KLaBe3O5 (potassium lanthanum beryllium oxide) [P321, No. 150], (0001) facet | r²SCAN+rVV10 | specific surface energy: 0.35 J/m^2
rocksalt ScC(311) surface [Fm-3m, No. 225] | DFT (PBE) | specific surface energy: 0.67 J/m^2
knock-on displacement of thallium in InSb | PBE (frozen lattice) | threshold energy for atomic displacement: 6.09 eV | minimum incident electron energy to displace an atom: 406 keV | formation energy of the Frenkel defect: 4.26 eV | activation energy Ea for return to the lattice site: 1.83 eV
PbSbF9 [C2/c, No. 15] | optB86b-vdW | mean atomic volume: 14.4 Å3/atom
3C-SiC:Al ([Al] = 10^18.9 cm⁻³, growth temperature 1800 °C, anion share 0.8) | r²SCAN (remark: in holes, at the solubility limit) | common logarithm of the doping limit per cubic centimetre: 20.30
AuInCl6 (gold indium chloride) [C2, No. 5] | hybrid DFT (HSE06) | calculated smallest direct gap: 2.40 eV
RbIr2P2 (rubidium iridium phosphide) [I4/mmm, No. 139] | r²SCAN+rVV10 | net spin moment: 0.00 μ_B/atom
ZnTaF7 (zinc tantalum fluoride) [Imma, No. 74] | hybrid DFT (HSE06) | calculated smallest direct gap: 6.80 eV
20-µm-thick 4H-BAs layer with a doping concentration of 3.7 × 10¹⁵ cm⁻³ | PBE electron-phonon scattering with PBE bands corrected to HSE06, in an energy-diffusion equation | electron drift velocity at breakdown: 0.866 10⁷ cm/s
KBa4B3N6 [R-3m, No. 166], site: Ba2 | r²SCAN+U ΔSCF estimate, scaled to measurement | estimated E_abs (Eu²⁺, lowest 4f→5d): 2.35 eV
Y-Pt-In compound YPtIn [P-62m, No. 189] | DFT (r2SCAN) | calculated density: 10.18 g/cm3 | energy relative to competing phases: -73 meV per atom | cohesion energy: 5.19 eV per atom | DOS(EF): 0.82 per eV per atom
Ba2AuO2I(001) surface [C2/m, No. 12] | r²SCAN+rVV10 | ionization potential (IP): 4.92 eV